Computed values

CsRb₂PF₆ (R3, No. 146) by DFT-r2SCAN (remark: doubtful: two programs disagree under PBEsol) → effective mass of electrons 1.66 m₀
Li2InGaSe4 (I-42m) by r2SCAN+SOC → effective mass of electrons 0.19 m₀
Ga₂GeS (I4̄2d, No. 122) by DFT-r2SCAN → effective mass of electrons 0.09 m₀
KN₃ (R3̄m, No. 166) by DFT (LDA) → effective mass of electrons 1.05 m₀